Simulation summary

When KSbF₄ (space group Pmmn) is calculated with r²SCAN, the CBM effective mass is 4.00 m_e.
We ran r2SCAN+rVV10 on CuAs₄S₃Cl (space group Pbcm) and found that its CBM effective mass is 0.85 m_e.
When mackinawite (FeS) (space group P4/nmm) is calculated with r2SCAN+rVV10, the CBM effective mass is 1.50 m_e.
When PbSrBa₂Se₄ (space group P2/m) is calculated with r2SCAN+rVV10, the CBM effective mass is 0.47 m_e.
When TiO2 (anatase, I41/amd) is measured, the electron mass is 1 m_e (approximate). When ramsdellite-type TiO₂ is calculated with r²SCAN, the CBM effective mass is 2.60 m_e.
When AlLiNa₂H₆ (space group R-3) is calculated with r²SCAN, the CBM effective mass is 0.52 m_e.
When TbNaSi₂O₆ (space group P2₁/c) is calculated with r²SCAN, the CBM effective mass is 0.50 m_e.
When Bi₂Au₃K₃ (space group R-3m) is calculated with r2SCAN+rVV10, the CBM effective mass is 0.19 m_e.
When SnKCl₃ (space group R3c) is calculated with r2SCAN+rVV10, the CBM effective mass is 1.80 m_e.
We ran r2SCAN+rVV10 on ScHCl₂ (space group P6₃/mmc) and found that its CBM effective mass is 3.30 m_e.
We ran r2SCAN+rVV10 on ordered Rb₀.₂K₀.₈Br (space group I4/mmm) and found that its CBM effective mass is 0.39 m_e.
When HoPm₂Na₃Se₆ (space group C2/m) is calculated with r2SCAN+rVV10, the CBM effective mass is 0.49 m_e.
We ran r2SCAN+U+rVV10 on CsCaCo2Cl8 (space group P-1) and found that its CBM effective mass is 26.00 m_e.
When FrAgN₂O₆ (space group C2/m) is calculated with r²SCAN, the CBM effective mass is 3.90 m_e.
When BiGaTe3 (space group P21/m) is calculated with r2SCAN+rVV10, the CBM effective mass is 0.23 m_e.
When InBa₂SbTe₅ (space group Pnma) is calculated with r2SCAN+rVV10, the CBM effective mass is 0.23 m_e.